WP (I41md) / HSEsol / calculated E_g: 0.0 eV; vs experimental value: WP (B31, Pnma): band gap 0 eV (a metal, no gap)
Cd6S2SeTe3 (P3m1) / r2SCAN meta-GGA / calculated E_g: 0.5 eV
rhombohedral Pb2Sn2MgSe5 (R3m), fixed Pb2Sn2MgS5 cell / optB88-vdW / calculated E_g: 0.0 eV
Hg2InAlCl4 (Cm) / HSE06 hybrid DFT / calculated E_g: 1.2 eV
monoclinic Sr2SnCl8 (C2/m) / HSE06 hybrid DFT / calculated E_g: 3.4 eV
BaNiCu2 (R3m), +2% biaxial strain in the (0001) plane / GGA-PBEsol / calculated E_g: 0.0 eV
triclinic C8H5ClN4 (P-1), +1% biaxial strain in (001), no Poisson relaxation / HSE06+D3(BJ) (remark: doubtful: a control may not isolate what it is meant to, or may not be quite as described) / calculated E_g: 3.9 eV
orthorhombic bismuth trifluoride (Cmcm) / HLE17 / calculated E_g: 6.0 eV
monoclinic Ca2RuBiO6 (C2/m) / HSE06 hybrid DFT / calculated E_g: 0.9 eV
rhombohedral hexalithium uranate (R-3m), under biaxial strain of +2% in the (0001) plane / HSE06 hybrid DFT / calculated E_g: 4.1 eV
rhombohedral Zr3Mo2C2N3 (R3m), at a pressure of 5 GPa / AM05 / calculated E_g: 0.0 eV
rhombohedral InGaPSb (R3m), ε_[11-20] = -3%, uniaxial / HSE06 hybrid DFT / calculated E_g: 0.0 eV
tetragonal Hg2Be3S4Se (I-4m2) / HSE06 hybrid DFT / calculated E_g: 2.4 eV
tetragonal Ag2AlBO4 (I-4) / HSE06 hybrid DFT / calculated E_g: 2.5 eV
tetragonal V2NbCu3 (P4/mmm) / r2SCAN meta-GGA / calculated E_g: 0.0 eV
NiAs-type niobium monosulfide, ε_[1-100] = +1.5%, uniaxial / HSE06 hybrid DFT / calculated E_g: 0.0 eV